DFT results

| Crystal | Functional | Remark | Reaction energy (electronic) [eV] | ΔG at 200 °C with each gas at 1 bar [eV] | ΔG at 300 °C with each gas at 1 bar [eV] | ΔG at 400 °C with each gas at 1 bar [eV] |
|---|---|---|---|---|---|---|
| deposition of NbSi₂(s) from NbCl₅(g) and 13/4 SiH₄(g), releasing 5/4 SiCl₄(g) and 13/2 H₂(g) | r2SCAN+rVV10//rev-vdW-DF2 | this method missed its lab check, putting depositions too far uphill | -2.46 | -4.18 | -4.50 | -4.83 |